First-principles data

isolated neutral Ag–Cd atom pair, lowest-lying state found, unrestricted orbitals by scalar-relativistic Hartree-Fock (remark: unlike r2SCAN's) -> twice the total spin projection (2S_z) at 0.4 Å 5, twice the total spin projection (2S_z) at 0.45 Å 5
sapphire (aluminum oxide), carbon-on-oxygen substitution next to a chlorine-on-oxygen substitution, charge +1, atom: C with 4 Al at 1.97 to 2.08 Å and 1 Cl at 1.99 Å, part of the defect by r²SCAN -> ground-state Bader charge of C -1.71 e